DFT results

According to r²SCAN+rVV10, the reaction O-[C4H12NSi]* + Zr(NMe2)4 → O-Zr(NMe2)3* + [C4H12NSi]NMe2 (Zr(NMe2)4 = tetrakis(dimethylamido)zirconium) at a full inhibitor layer of bis(dimethylamino)dimethylsilane (bound by SiMe2(NMe2)2 + H* → SiC4H12N* + C2H7N; 2.1 per nm²), less one molecule per cell, on amorphous SiO2 with 4.1 OH per nm² (1.45 nm² cell) (remark: not checked against measurements; one patch of a glass that a learned potential made; the reference layer relaxed to a lower form; the slab has a lower form) has a transition-state energy (relative to the separated reactants) of 0.50 eV, an activation barrier (from the adsorbed state) of 1.28 eV, a reaction energy (from the separated reactants to the adsorbed products) of -0.95 eV and a reaction energy (from the separated reactants to the separated products) of -0.38 eV.
According to optB88-vdW//r²SCAN+rVV10, the reaction Ru(C6H6)(chd) → Ru(C6H6)* + chd (Ru(C6H6)(chd) = (benzene)(1,3-cyclohexadiene)ruthenium) at a full inhibitor layer of acetylacetone (enol) (bound by Hacac + NH2* → C5H7O2* + NH3; 3.4 per nm²) on a-Si₃N₄ surface bearing 4.3 NH₂ groups and 4.3 NH groups per nm² (surface cell area 1.16 nm²) (remark: not checked against measurements; a structure isn't fully relaxed; from a constrained structure, not a true saddle; its edge-sharing tetrahedra may be unusually reactive; one patch of a glass that a learned potential made; other bonds change too; the slab has a lower form) has a transition-state energy (relative to the separated reactants) of 6.50 eV, an activation barrier (from the adsorbed state) of 7.26 eV and a shift of the transition-state energy by the inhibitor (inhibited less uninhibited surface, each at its best site) of 5.05 eV.
At the rev-vdW-DF2//r²SCAN+rVV10 level, the reaction [C6H6N]* + Zr(NMe2)4 → NMe2* + [C6H6N]Zr(NMe2)3* (Zr(NMe2)4 = tetrakis(dimethylamido)zirconium) at a full inhibitor layer of aniline (bound by aniline → C6H6N* + ½ H2; 4.5 per nm²), less one molecule per cell, on clean (100) surface of TiN (surface cell area 1.78 nm²) (remark: not checked against measurements; an unconfirmed saddle) shows a transition-state energy (relative to the separated reactants) of 1.06 eV and an activation barrier (from the adsorbed state) of 1.71 eV.
At the optB88-vdW//r²SCAN+rVV10 level, the reaction Hf(NEtMe)4 → Hf(NEtMe)3* + NEtMe* (Hf(NEtMe)4 = tetrakis(ethylmethylamido)hafnium) at a full inhibitor layer of butanal (bound by butanal → C4H7O* + ½ H2; 4.0 per nm²), less one molecule per cell, on clean (110) surface of tungsten (surface cell area 1.48 nm²) (remark: not checked against measurements; from a constrained structure, not a true saddle) shows a transition-state energy (relative to the separated reactants) of 2.49 eV, an activation barrier (from the adsorbed state) of 3.84 eV and a shift of the transition-state energy by the inhibitor (inhibited less uninhibited surface, each at its best site) of 5.17 eV.
At the ωB97M-V//r²SCAN+rVV10 level, the reaction O-H* + MoOF4 → O-MoOF3* + HF on a-HfO₂ (6.7 OH/nm²) (surface cell area 1.19 nm²) (remark: r2SCAN+rVV10 missed its lab check on barriers; one patch of a glass that a learned potential made; the products lie above the transition state; the saddle covers only part of the step) shows a transition-state energy (relative to the separated reactants) of -1.29 eV.
At the rev-vdW-DF2 on r²SCAN+rVV10 geometries level, the reaction Si-CH3 + NH3 → Si-NH2 + CH4 of one molecule with one Si-CH3 bond in hydrogenated amorphous silicon carbide (SiC:H) with 42% H (modelled as Si40C44H60) (at one 1.89 Å bond picked as typical, with the attacked Si bonded to 4 C, and the leaving C to 3 H and 1 Si at angles of 111°, 111° and 112° to the bond) (remark: barely checked against measurements; the glass is a bond-switching model; probably about 0.2 eV too low, to judge by coupled cluster on molecules) shows a transition-state energy (relative to the free gas and the empty glass) of 2.79 eV and an activation barrier (from the molecule's lowest state beside the bond) of 2.24 eV.
At the r²SCAN+rVV10 level, the reaction O-H* + MoCl5 → O-MoCl4* + HCl at a full inhibitor layer of hexanethiol (bound by HexSH + OH* → C6H13S* + H2O; 4.5 per nm²) on a-Al₂O₃ (7.2 OH/nm²) (surface cell area 1.11 nm²) (remark: not checked against measurements; from a constrained structure, not a true saddle; one patch of a glass that a learned potential made; the slab has a lower form) shows a transition-state energy (relative to the separated reactants) of 1.58 eV, an activation barrier (from the adsorbed state) of 2.13 eV and a shift of the transition-state energy by the inhibitor (inhibited less uninhibited surface, each at its best site) of 2.90 eV.
According to r²SCAN+rVV10, the reaction MoCl5 → MoCl4* + Cl* at a full inhibitor layer of 3-hexyne (bound by hexyne → C6H9* + ½ H2; 3.3 per nm²) on clean (110) surface of molybdenum (surface cell area 1.54 nm²) (remark: not checked against measurements; the top may be a constrained point on the way into the layer) has a transition-state energy (relative to the separated reactants) of -1.22 eV.
According to RPBE//r²SCAN+rVV10, the reaction MoO2Br2 → MoOBr2* + O* on bare (001) face of TiSi₂ in the C54 structure (Strukturbericht notation) (surface cell area 1.57 nm²) (remark: r2SCAN+rVV10 missed its lab check on barriers; a higher saddle may lie on the way; other bonds change too; the slab has a lower form) has a transition-state energy (relative to the separated reactants) of -3.38 eV.
According to r²SCAN+rVV10, the reaction [C4H9S]* + Ru(tmm)(CO)3 → [C4H9S]Ru(tmm)(CO)2* + CO (Ru(tmm)(CO)3 = tricarbonyl(trimethylenemethane)ruthenium) at a full inhibitor layer of butanethiol (bound by BuSH + OH* → C4H9S* + H2O; 5.2 per nm²), less one molecule per cell, on a-InGaZnO₄ (6.9 OH/nm²) (surface cell area 1.16 nm²) (remark: not checked against measurements; an unconfirmed saddle; one patch of a glass that a learned potential made; the slab has a lower form) has a transition-state energy (relative to the separated reactants) of 1.67 eV and an activation barrier (from the adsorbed state) of 2.16 eV.
According to r²SCAN+rVV10, the reaction RuO4 → RuO3* + O* at a full inhibitor layer of ethanethiol (bound by EtSH → C2H5S* + ½ H2; 6.3 per nm²) on bare Ru(0001) (1.57 nm² cell) (remark: not checked against measurements; the inhibitors move aside, over an unknown barrier; the top may be a constrained point on the way into the layer) has a transition-state energy (relative to the separated reactants) of -0.44 eV and a shift of the transition-state energy by the inhibitor (inhibited less uninhibited surface, each at its best site) of 4.82 eV.
According to rev-vdW-DF2//r²SCAN+rVV10, the reaction MoO2Br2 → MoO2Br* + Br* (with one of the surface's OH pulled off it and onto the Mo) on OH-covered Cu₂O(100) (5.6 bridging OH per nm²), a model for native Cu oxide (surface cell area 1.43 nm²) (remark: r2SCAN+rVV10 missed its lab check on barriers) has a transition-state energy (relative to the separated reactants) of -0.57 eV.
At the r²SCAN+rVV10 level, the reaction O-H* + Ru(tmm)(CO)3 → O-Ru(CO)3(tmm·H)* (Ru(tmm)(CO)3 = tricarbonyl(trimethylenemethane)ruthenium) at a full inhibitor layer of acetic acid (bound by AcOH + OH* → C2H3O2* + H2O; 4.1 per nm²), less one molecule per cell, on a-TiO₂ (4.1 OH/nm²) (surface cell area 1.46 nm²) (remark: not checked against measurements; one patch of a glass that a learned potential made) shows a transition-state energy (relative to the separated reactants) of 0.27 eV, an activation barrier (from the adsorbed state) of 1.06 eV, a shift of the transition-state energy by the inhibitor (inhibited less uninhibited surface, each at its best site) of -0.02 eV and a reaction energy (from the separated reactants to the adsorbed products) of -1.02 eV.
At the rev-vdW-DF2//r²SCAN+rVV10 level, the reaction [C4H9S]* + Ru(EtCp)2 → EtCp* + [C4H9S]Ru(EtCp) (Ru(EtCp)2 = bis(ethylcyclopentadienyl)ruthenium) at a full inhibitor layer of butanethiol (bound by BuSH → C4H9S* + ½ H2; 6.1 per nm²) on bare Cu(111) (1.48 nm² cell) (remark: not checked against measurements; a surface atom is drawn up, over an unknown barrier; an inhibitor lifts off the surface, over an unknown barrier; includes a rearrangement of the surface; the top may be a constrained point on the way into the layer) shows a transition-state energy (relative to the separated reactants) of 3.63 eV.
At the rev-vdW-DF2 on r²SCAN+rVV10 geometries level, the reaction B-C + HF → B-F + H-C of one molecule with one B-C bond in SiBCN (amorphous, 8 at% H, model formula Si₂₈B₂₄N₅₄C₈H₁₀) (one 1.55 Å bond picked for low TS energy, with 2 N and 1 C on the attacked B and 3 B and 1 Si on the leaving C, whose other bonds make 93°, 99° and 105° with the reacting bond) (remark: barely checked against measurements; the glass is a bond-switching model; this glass's gap and easiest reactions may be those of defects; probably about 0.2 eV too low, to judge by coupled cluster on molecules) shows a transition-state energy (relative to the free gas and the empty glass) of 1.06 eV and an activation barrier (from the molecule's lowest state beside the bond) of 1.86 eV.
According to rev-vdW-DF2//r²SCAN+rVV10, the reaction Ru(dmbd)(CO)3 → Ru(dmbd)(CO)2* + CO (Ru(dmbd)(CO)3 = tricarbonyl(2,3-dimethylbutadiene)ruthenium) on amorphous MoO₃ with 4.1 OH/nm² (model of the native oxide on Mo) (surface cell area 1.46 nm²) (remark: r2SCAN+rVV10 missed its lab check on barriers; an approximate top, which may be no true saddle; its electronic state is in doubt; one patch of a glass that a learned potential made) has a transition-state energy (relative to the separated reactants) of 0.28 eV.